DFT results

Task: estimate the PBEsol result for HfTiGe2 in Cmmm.
Answer: longest distance from Hf to its first shell of neighbours 3.082 Å

Task: estimate the PBE result for HfZr3O8 in C222 (+1.5% (001) biaxial strain).
Answer: longest distance from Hf to its first shell of neighbours 2.164 Å and strain normal to the (001) plane -1.876 %

Task: estimate the PBEsol result for HfTi3O8 in P2/m (-1.5% (001) biaxial strain).
Answer: longest distance from Hf to its first shell of neighbours 2.083 Å and strain normal to the (001) plane 1.868 %

Task: estimate the PBE result for HfGeSiN4 in Cm (-1.2% (001) biaxial strain).
Answer: longest distance from Hf to its first shell of neighbours 2.232 Å and strain normal to the (001) plane 0.906 %

Q: What does PBE give for HfTaC2 in P2/m (uniaxial [100] strain of +3.6%)?
A: The longest distance from Hf to its first shell of neighbours is 2.363 Å and the mean transverse strain is -0.760 %.

Q: What does PBEsol give for HfTiO4 in C2/m (uniaxial [010] strain of +1.5%)?
A: The longest distance from Hf to its first shell of neighbours is 2.126 Å and the mean transverse strain is -0.504 %.

Task: estimate the PBEsol result for HfTi8 in Amm2.
Answer: longest distance from Hf to its first shell of neighbours 3.054 Å

Task: estimate the PBE result for Hf5CN4 in C2/m (uniaxial [010] strain of -1%).
Answer: longest distance from Hf to its first shell of neighbours 2.312 Å and mean transverse strain 0.253 %

Task: estimate the r²SCAN+D3(BJ) result for Hf2TiS3Se3 in Cm (-1.5% (001) biaxial strain).
Answer: longest distance from Hf to its first shell of neighbours 2.637 Å and strain normal to the (001) plane 0.699 %

Task: estimate the PBEsol result for HfZr2CN2 in C2/m (-0.5% (001) biaxial strain).
Answer: longest distance from Hf to its first shell of neighbours 2.294 Å and strain normal to the (001) plane 0.342 %

Task: estimate the r²SCAN result for Hf5NbC6 in C2/m (-1.2% (001) biaxial strain).
Answer: longest distance from Hf to its first shell of neighbours 2.313 Å and strain normal to the (001) plane 0.589 %

Task: estimate the PBEsol result for LiHfZr2 in Pmm2 (4.5 GPa).
Answer: longest distance from Hf to its first shell of neighbours 3.139 Å and change in volume -5.526 %

Task: estimate the PBE result for HfMoP2 in Imm2.
Answer: longest distance from Hf to its first shell of neighbours 2.619 Å

Q: What does r²SCAN give for HfTiIr2Si4 in Pm (3 GPa)?
A: The longest distance from Hf to its first shell of neighbours is 2.982 Å and the change in volume is -1.679 %.

Task: estimate the PBEsol result for Hf2TiVO8 in Pm (+1.5% biaxial strain in the (010) plane).
Answer: longest distance from Hf to its first shell of neighbours 2.177 Å and strain normal to the (010) plane -1.177 %

Q: What does PBE give for HfSiO4 in Cmmm (-1.5% uniaxial strain along [001])?
A: The longest distance from Hf to its first shell of neighbours is 2.114 Å and the mean transverse strain is 0.443 %.

Q: What does r²SCAN+D3(BJ) give for Hf2ZrTiS2Se6 in Cm (-0.75% (100) biaxial strain)?
A: The longest distance from Hf to its first shell of neighbours is 2.654 Å and the strain normal to the (100) plane is 0.344 %.

Task: estimate the PBEsol result for HfZrSi2 in P2_1/c (uniaxial [001] strain of +3%).
Answer: longest distance from Hf to its first shell of neighbours 2.888 Å and mean transverse strain -0.756 %

Task: estimate the PBEsol result for HfGeSi4N8 in Pm (+1.2% (001) biaxial strain).
Answer: longest distance from Hf to its first shell of neighbours 2.020 Å and strain normal to the (001) plane -0.835 %

Q: What does PBE give for ScHf2Nb in Pmm2 (+1.5% biaxial strain in the (001) plane)?
A: The longest distance from Hf to its first shell of neighbours is 3.247 Å and the strain normal to the (001) plane is -1.334 %.

Task: estimate the r²SCAN result for Hf2CSi in Pmmn (12 GPa).
Answer: longest distance from Hf to its first shell of neighbours 2.239 Å and change in volume -6.523 %

Task: estimate the r²SCAN result for Hf4ZrN5 in Immm (+1% (001) biaxial strain).
Answer: longest distance from Hf to its first shell of neighbours 2.287 Å and strain normal to the (001) plane -0.740 %

Task: estimate the PBE result for HfZrGe2O8 in Pmmm.
Answer: longest distance from Hf to its first shell of neighbours 2.082 Å

Q: What does PBEsol give for monoclinic HfO2 (+1.5% (001) biaxial strain)?
A: The longest distance from Hf to its first shell of neighbours is 2.244 Å and the strain normal to the (001) plane is -1.309 %.

Task: estimate the PBEsol result for HfZr2NbO8 in Pmm2.
Answer: longest distance from Hf to its first shell of neighbours 2.060 Å

Task: estimate the PBE result for HfSi2O6 in C222 (uniaxial [010] strain of +1%).
Answer: longest distance from Hf to its first shell of neighbours 1.949 Å and mean transverse strain -0.344 %

Q: What does PBE give for PbHfO3 in Pbam (uniaxial [010] strain of +1%)?
A: The longest distance from Hf to its first shell of neighbours is 2.184 Å and the mean transverse strain is -0.298 %.

Q: What does PBE give for HfTiN2 in Pmmn (-1.5% (001) biaxial strain)?
A: The longest distance from Hf to its first shell of neighbours is 2.261 Å and the strain normal to the (001) plane is 0.973 %.

Task: estimate the PBE+D3(BJ) result for Hf2ZrSe4Te2 in C2/m (+2.4% (100) biaxial strain).
Answer: longest distance from Hf to its first shell of neighbours 2.894 Å and strain normal to the (100) plane -1.033 %

Q: What does PBE give for Pb2Hf2N3F3 in Pmmm (8 GPa)?
A: The longest distance from Hf to its first shell of neighbours is 2.266 Å and the change in volume is -5.659 %.

Q: What does PBEsol give for HfTa3Si4 in Pmmm (20 GPa)?
A: The longest distance from Hf to its first shell of neighbours is 2.892 Å and the change in volume is -9.126 %.

Task: estimate the PBE result for Hf2ZrTiO8 in Cmm2 (uniaxial [100] strain of -1%).
Answer: longest distance from Hf to its first shell of neighbours 2.112 Å and mean transverse strain 0.155 %